First-principles data

Task: estimate the PET-OMat-S (machine-learned potential) result for ordered Sc0.5In0.5N (#156).
Answer: Hill-averaged shear modulus G_H 50.11 GPa, Young's modulus E in the Hill approximation 133.0 GPa, elastic stiffness c11 211.4 GPa, elastic stiffness c12 105.2 GPa, elastic stiffness c13 90.92 GPa and elastic stiffness c33 166.7 GPa

Q: What does PET-OMAD-S (machine-learned potential) give for Cu2BeGeS4 (#121)?
A: The Hill-averaged shear modulus G_H is 41.12 GPa, the Young's modulus E in the Hill approximation is 106.5 GPa, the elastic stiffness c11 is 117.2 GPa, the elastic stiffness c12 is 67.60 GPa, the elastic stiffness c13 is 70.32 GPa and the elastic stiffness c33 is 130.6 GPa.

Q: What does MACE-MPA-0 (machine-learned potential) give for InAl4P5 (Imm2)?
A: The Hill-averaged shear modulus G_H is 41.98 GPa, the Young's modulus E in the Hill approximation is 109.2 GPa, the ν_H is 0.301, the Vickers hardness H_V from an empirical formula is 6.340 GPa, the v_L (polycrystal) is 7.155 km s⁻¹ and the transverse acoustic velocity v_T in polycrystalline form is 3.819 km s⁻¹.

Q: What does PBEsol give for ordered SnS0.2Te0.8 (#12)?
A: The Hill-averaged shear modulus G_H is 29.58 GPa, the Young's modulus E in the Hill approximation is 73.92 GPa, the ν_H is 0.250, the v_L (polycrystal) is 3.719 km s⁻¹, the transverse acoustic velocity v_T in polycrystalline form is 2.148 km s⁻¹ and the Debye temperature Θ_D from the average sound velocity is 229.9 K.